Computed values

A vacancy on the Si sublattice paired with P substituting for Si in zinc-blende Si$_{0.5}$Ge$_{0.5}$ (an ordered alloy, charge 0, spin 1/2, about C1 symmetry, nucleus: Ge with 3 Si at 2.42 to 2.50 Å, 3.64 Å from the atom with the most spin) was studied in DD-PBE0 on HSE06 geometries (remark: the ground state is unsure; the isotropic part lacks core polarization), where its isotropic ⁷³Ge hyperfine constant equals -29.1 MHz and its anisotropic ⁷³Ge hyperfine coupling constant b (A∥ = a + 2b) equals -2.13 MHz.
A Ge vacancy in Ge (at the measured lattice, charge -1, spin 1/2, about Cs symmetry, nucleus: Ge with 4 Ge at 2.45 to 2.49 Å, 2.49 Å from the atom with the most spin, mean of 2 alike) was studied in r2SCAN on HSE06 geometries (remark: probably depends on the cell's size; sensitive to the k-mesh; rough, as it's sensitive to the k-mesh; the isotropic part lacks core polarization), where its isotropic ⁷³Ge hyperfine constant equals -6.95 MHz and its anisotropic ⁷³Ge hyperfine coupling constant b (A∥ = a + 2b) equals -2.10 MHz.